Q: What does PBE0-D3(BJ)//ωB97X-D3(BJ) give for the gas-phase dissociative ionization e⁻ + Ga(NEtMe)3 → Ga(NEtMe)2⁺ + NEtMe + 2 e⁻ (remark: not checked against measurements)?
A: The thermochemical reaction threshold ΔE(0 K) is 8.78 eV.

Q: What does r²SCAN-D4//ωB97X-D3(BJ) give for the gas-phase ion-pair formation e⁻ + TiCp(OH) → TiCp⁺ + OH⁻ + e⁻ (remark: not checked against measurements)?
A: The thermochemical reaction threshold ΔE(0 K) is 9.38 eV.

Q: What does PBE0-D3(BJ)//ωB97X-D3(BJ) give for the gas-phase dissociative electron attachment e⁻ + GaMeCl2 → GaMeCl⁻ + Cl (remark: not checked against measurements)?
A: The thermochemical reaction threshold ΔE(0 K) is 2.55 eV.

Task: estimate the CCSD(T)//ωB97X-D3(BJ) result for the gas-phase dissociative electron attachment e⁻ + SnMe2(SiH3) → SnMe(SiH3)⁻ + CH3 (remark: not checked against measurements).
Answer: thermochemical reaction threshold ΔE(0 K) 0.41 eV

Task: estimate the r²SCAN-D4//ωB97X-D3(BJ) result for the gas-phase ion-pair formation e⁻ + ZnMe2(thf) → ZnMe(thf)⁺ + CH3⁻ + e⁻ (thf: tetrahydrofuran) (remark: not checked against measurements).
Answer: thermochemical reaction threshold ΔE(0 K) 8.06 eV

Task: estimate the PBE0-D3(BJ)//ωB97X-D3(BJ) result for the gas-phase dissociative electron attachment e⁻ + BH2(SiH3) → BH(SiH3) + H⁻ (remark: not checked against measurements).
Answer: thermochemical reaction threshold ΔE(0 K) 3.56 eV

Q: What does B2GP-PLYP-D3(BJ)//ωB97X-D3(BJ) give for the EI fragmentation Mo(C2H4)(CO)5 + e⁻ → [C2H4]⁺ + Mo(CO)5 + 2e⁻ (gas phase) (remark: not checked against measurements)?
A: The thermochemical reaction threshold ΔE(0 K) is 11.53 eV.

Q: What does PBE0-D3(BJ)//ωB97X-D3(BJ) give for the gas-phase dissociative ionization e⁻ + SiMe3(OPh) → SiMe3⁺ + OPh + 2 e⁻ (remark: not checked against measurements)?
A: The thermochemical reaction threshold ΔE(0 K) is 10.33 eV.

Q: What does r²SCAN-D4//ωB97X-D3(BJ) give for the gas-phase dissociative electron attachment e⁻ + B(allyl)Cl2 → B(allyl)Cl + Cl⁻ (remark: not checked against measurements)?
A: The thermochemical reaction threshold ΔE(0 K) is 0.75 eV.

Q: What does r²SCAN-D4//ωB97X-D3(BJ) give for the process CF3CH2OH(g) + e⁻ → OCH2CF3(g) + H⁺(g) + 2e⁻ (parent molecule: 2,2,2-trifluoroethanol)?
A: The thermochemical reaction threshold ΔE(0 K) is 17.88 eV.

Q: What does PBE0-D3(BJ)//ωB97X-D3(BJ) give for the gas-phase dissociative electron attachment e⁻ + CF3CF2CHF2 → n-C3F7⁻ + H (parent molecule: 1,1,1,2,2,3,3-heptafluoropropane) (remark: not checked against measurements)?
A: The thermochemical reaction threshold ΔE(0 K) is 2.41 eV.

Task: estimate the ωB97M-V//ωB97X-D3(BJ) result for e + AsOF2 → F + AsOF+ + 2e (dissociative ionization, gas phase) (remark: not checked against measurements).
Answer: thermochemical reaction threshold ΔE(0 K) 13.67 eV

Task: estimate the ωB97M-V//ωB97X-D3(BJ) result for the gas-phase ion-pair formation e⁻ + SnCl3(NEt2) → SnCl2(NEt2)⁺ (as loosely held pieces) + Cl⁻ + e⁻ (remark: not checked against measurements).
Answer: thermochemical reaction threshold ΔE(0 K) 5.74 eV

Q: What does PBE0-D3(BJ)//ωB97X-D3(BJ) give for the gas-phase dissociative ionization e⁻ + CrOF2 → CrF2 + O⁺ + 2 e⁻ (remark: not checked against measurements)?
A: The thermochemical reaction threshold ΔE(0 K) is 18.45 eV.

Q: What does PBE0-D3(BJ)//ωB97X-D3(BJ) give for the gas-phase ion-pair formation e⁻ + MoO2(acac) → MoO2⁺ + acac⁻ + e⁻ (acac: acetylacetonato) (remark: not checked against measurements)?
A: The thermochemical reaction threshold ΔE(0 K) is 11.17 eV.

Task: estimate the ωB97M-V//ωB97X-D3(BJ) result for CH2OH⁺ formation from an isolated HOCH2CH2OH molecule (e⁻ + HOCH2CH2OH → CH2OH + CH2OH⁺ + 2e⁻) (parent molecule: ethylene glycol).
Answer: thermochemical reaction threshold ΔE(0 K) 11.04 eV

Q: What does PBE0-D3(BJ)//ωB97X-D3(BJ) give for the loss of Cl⁻ from GaCl(NH2) on gas-phase electron attachment to leave neutral Ga(NH2) (remark: not checked against measurements)?
A: The thermochemical reaction threshold ΔE(0 K) is -1.00 eV.

Task: estimate the r²SCAN-D4//ωB97X-D3(BJ) result for the gas-phase ion-pair formation e⁻ + TiF3(NMe2) → TiF3⁻ + NMe2⁺ + e⁻ (remark: not checked against measurements; a ground state's spin is unsure; the ion is taken intact, though it has a lower isomer).
Answer: thermochemical reaction threshold ΔE(0 K) 11.03 eV

Q: What does B2GP-PLYP-D3(BJ)//ωB97X-D3(BJ) give for the gas-phase ion-pair formation e⁻ + Ti(NH2)3 → Ti(NH2)2⁺ + NH2⁻ + e⁻ (remark: not checked against measurements)?
A: The thermochemical reaction threshold ΔE(0 K) is 9.78 eV.

Q: What does r²SCAN-D4//ωB97X-D3(BJ) give for the gas-phase dissociative electron attachment e⁻ + C2H5I → CH2I + CH3⁻ (parent molecule: iodoethane) (remark: not checked against measurements)?
A: The thermochemical reaction threshold ΔE(0 K) is 3.57 eV.

Q: What does PBE0-D3(BJ)//ωB97X-D3(BJ) give for the loss of H⁻ from AlH2I on gas-phase electron attachment to leave neutral AlHI (remark: not checked against measurements)?
A: The thermochemical reaction threshold ΔE(0 K) is 2.69 eV.

Task: estimate the CCSD(T)//ωB97X-D3(BJ) result for the gas-phase ion-pair formation e⁻ + MoCp(OH) → Mo(OH)⁺ + Cp⁻ + e⁻ (remark: not checked against measurements; some of this molecule's thresholds have a large triples correction).
Answer: thermochemical reaction threshold ΔE(0 K) 10.02 eV

Task: estimate the CCSD(T)//ωB97X-D3(BJ) result for e + SiCl2Br → Br + SiCl2+ + 2e (dissociative ionization, gas phase) (remark: not checked against measurements).
Answer: thermochemical reaction threshold ΔE(0 K) 11.69 eV

Q: What does PBE0-D3(BJ)//ωB97X-D3(BJ) give for the gas-phase dissociative ionization e⁻ + Hthd → (CH3)3CC(OH)CHCO⁺ + tBu + 2 e⁻ (parent molecule: 2,2,6,6-tetramethyl-3,5-heptanedione (enol))?
A: The thermochemical reaction threshold ΔE(0 K) is 9.45 eV.